According to PBEsol, NiPdSn2 in P21/m has a density of states N(E) averaged over approximately E<sub>F</sub> ± 0.2 eV of 0.424 states/eV per atom.
At the r2SCAN+D3(BJ) level, Ga<sub>5</sub>N<sub>2</sub>PSb<sub>2</sub> in R3m (at 10 gigapascals) shows a density of states N(E) averaged over approximately E<sub>F</sub> ± 0.2 eV of 0.238 states/eV per atom.